Simulation summary

According to DFT-r2SCAN, Nb2 O6 V1 [No. 12] has a calculated band gap E_g of 0.61 eV.

According to DFT (LDA), H1 Rh1 S2 [No. 31] has a hole effective mass (harmonic mean over directions) of 0.804 m_e.